Calculated properties

DFT-r2SCAN predicts that La4AgSnO (Cmcm) has a states at the Fermi level of 0.49 per eV per atom.
DFT-r2SCAN gives Mo<sub>2</sub>NbTaB<sub>4</sub> (Amm2) an interband ε2 (0.5 eV) of 35, an interband ε2 (0.75 eV) of 38, an interband ε2 (1 eV) of 33, an interband ε2 (1.25 eV) of 26, an interband ε2 (1.5 eV) of 28 and an interband ε2 (2 eV) of 18.
DFT-r2SCAN gives B2 YMg (Pm-3m) an electrons per atom (filled shells, Y 4d) of 2.4 and a band centre from the Fermi level (filled shells, Y 4d) of -1.06 eV.
DFT-r2SCAN gives YFe3Ge2 (P63/mmc) a reflectance (450 nm) of 43 %, a reflectance (550 nm) of 50 %, a reflectance (633 nm) of 57 % and a reflectance (650 nm) of 58 %.